First-principles data

trigonal Ca2CuNi3Si2 [No. 156], neutral interstitial nitrogen atom, 32 atoms per supercell | r²SCAN | electronic DOS in a window of about ±0.4 eV centered on the Fermi energy 0.460 states/eV per atom
tetragonal AgAuCu4Y6 [No. 139] | r²SCAN | electronic DOS in a window of about ±0.4 eV centered on the Fermi energy 0.623 states/eV per atom | Young's modulus E in the Hill approximation 86.67 GPa | enthalpy of mixing ΔH_mix from the P4/mmm end members Y3Cu2Au and Y3Cu2Ag -1.780 meV/atom
orthorhombic LaNi6Pt4Y [No. 71] | r²SCAN | electronic DOS in a window of about ±0.4 eV centered on the Fermi energy 0.781 states/eV per atom | DOS spin polarization near E_F -44.54 % | shear modulus (VRH average) 69.15 GPa | Young's modulus E in the Hill approximation 182.2 GPa | max. atomic spin moment m_s 0.638 μ_B | enthalpy of mixing ΔH_mix from the P6/mmm end members YPt2Ni3 and LaPt2Ni3 4.132 meV/atom
orthorhombic MoS8TiV2 [No. 25] | HSE06+D3(BJ) | electronic DOS in a window of about ±0.4 eV centered on the Fermi energy 0.164 states/eV per atom | DOS spin polarization near E_F 14.15 % | max. atomic spin moment m_s 0.977 μ_B
hexagonal B8MgTa3 [No. 191], silver replacing magnesium, sublattice concentration 1/4 | HSE | electronic DOS in a window of about ±0.4 eV centered on the Fermi energy 0.215 states/eV per atom
orthorhombic Al2CuIr [No. 67] | LDA | electronic DOS in a window of about ±0.4 eV centered on the Fermi energy 0.089 states/eV per atom
Ti3Ir2Ga3 [P-62m], neutral Ga-on-Ti antisite, 24-atom cell | r²SCAN | electronic DOS in a window of about ±0.4 eV centered on the Fermi energy 0.437 states/eV per atom
tetragonal Al2AuBaGe [No. 107] | HSE | electronic DOS in a window of about ±0.4 eV centered on the Fermi energy 0.258 states/eV per atom
D019 Ir3Mo | GGA-PBEsol | electronic DOS in a window of about ±0.4 eV centered on the Fermi energy 0.620 states/eV per atom
trigonal Cr2MoN4Nb [No. 156], neutral interstitial nitrogen, 32 atoms per supercell | GGA-PBEsol | electronic DOS in a window of about ±0.4 eV centered on the Fermi energy 0.454 states/eV per atom | DOS spin polarization near E_F 0.17 % | net magnetic moment of the simulation cell (spin only) 0.310 μ_B | max. atomic spin moment m_s 1.078 μ_B
trigonal Ba3CaO9Ru2 [No. 164], iron replacing ruthenium, 16.7% Fe substitution | OFR2 | electronic DOS in a window of about ±0.4 eV centered on the Fermi energy 0.179 states/eV per atom | net magnetic moment of the simulation cell (spin only) 0.000 μ_B | max. atomic spin moment m_s 2.168 μ_B
tetragonal BaCa2LaNi [No. 123], neutral barium monovacancy, 30 atoms per supercell | r²SCAN+rVV10 | electronic DOS in a window of about ±0.4 eV centered on the Fermi energy 0.910 states/eV per atom
Pt2Cu13 [P-1] | SG4 | electronic DOS in a window of about ±0.4 eV centered on the Fermi energy 0.336 states/eV per atom
orthorhombic Hf3MnN [No. 63] | HSE | electronic DOS in a window of about ±0.4 eV centered on the Fermi energy 0.513 states/eV per atom
orthorhombic C2SiZr4 [No. 63], phosphorus replacing carbon, sublattice concentration 1/8 | HSE | electronic DOS in a window of about ±0.4 eV centered on the Fermi energy 0.359 states/eV per atom
orthorhombic Mo2NbSe8W [No. 44], neutral selenium monovacancy (site 3 of 4), 24 atoms per supercell | rVV10 | electronic DOS in a window of about ±0.4 eV centered on the Fermi energy 0.415 states/eV per atom
rhombohedral C5Ta3Ti2 [No. 166], neutral carbon monovacancy (next to 3 Ta and 3 Ti), 40 atoms per supercell | HSE | electronic DOS in a window of about ±0.4 eV centered on the Fermi energy 0.229 states/eV per atom
rhombohedral AsCa2Rh3 [No. 166], silver replacing rhodium, sublattice concentration 1/12 | SOGGA | electronic DOS in a window of about ±0.4 eV centered on the Fermi energy 0.511 states/eV per atom
PdP3 [Im-3] | r²SCAN+D3(BJ)-ATM+SOC | electronic DOS in a window of about ±0.4 eV centered on the Fermi energy 0.382 states/eV per atom
trigonal Ga2Pb7 [No. 162] | LAK | electronic DOS in a window of about ±0.4 eV centered on the Fermi energy 0.498 states/eV per atom
Fe5Si3 [P63/mcm] | optB86b-vdW | electronic DOS in a window of about ±0.4 eV centered on the Fermi energy 0.939 states/eV per atom | DOS spin polarization near E_F -37.55 % | max. atomic spin moment m_s 1.747 μ_B; vs expt.: ordered moment 1.05 μB (D8_8 (Mn5Si3 type), for Fe, 0 K, 4d site)
cubic TeZr7 [No. 225] | r²SCAN+SOC | electronic DOS in a window of about ±0.4 eV centered on the Fermi energy 1.125 states/eV per atom
monoclinic CaNbO7Si2 [No. 5], neutral silicon monovacancy, 33 atoms per supercell | r²SCAN | electronic DOS in a window of about ±0.4 eV centered on the Fermi energy 0.320 states/eV per atom
rhombohedral Ba2PPd6Sn [No. 166], neutral barium monovacancy, 30 atoms per supercell | BEEF-vdW (remark: doubtful: the average over energy may be far from the value at the Fermi level itself, and can even change the other way) | electronic DOS in a window of about ±0.4 eV centered on the Fermi energy 0.388 states/eV per atom
tetragonal SnTe8Ti4 [No. 119], neutral tellurium monovacancy (3-fold site), 26 atoms per supercell | HSE | electronic DOS in a window of about ±0.4 eV centered on the Fermi energy 0.114 states/eV per atom | DOS spin polarization near E_F 39.29 % | net magnetic moment of the simulation cell (spin only) 7.366 μ_B | max. atomic spin moment m_s 1.021 μ_B
triclinic Ga11PbPd2Ru10 [No. 1] | HSEsol | electronic DOS in a window of about ±0.4 eV centered on the Fermi energy 0.282 states/eV per atom
tetragonal MoPt3 [No. 123] | vdW-DF-C09 | electronic DOS in a window of about ±0.4 eV centered on the Fermi energy 0.824 states/eV per atom
trigonal Cu2MgSi2Sr [No. 164] | r²SCAN+SOC | electronic DOS in a window of about ±0.4 eV centered on the Fermi energy 0.384 states/eV per atom
Sc2Te [I4/mmm], neutral H interstitial, 30-atom cell | r²SCAN | electronic DOS in a window of about ±0.4 eV centered on the Fermi energy 0.827 states/eV per atom
tetragonal Ca2Pt3RhSi4 [No. 115] | LDA | electronic DOS in a window of about ±0.4 eV centered on the Fermi energy 0.419 states/eV per atom
trigonal Mo2O8W [No. 164] | r²SCAN | electronic DOS in a window of about ±0.4 eV centered on the Fermi energy 0.273 states/eV per atom
hexagonal CuSbYb [No. 194] | r²SCAN+SOC (remark: doubtful) | electronic DOS in a window of about ±0.4 eV centered on the Fermi energy 3.512 states/eV per atom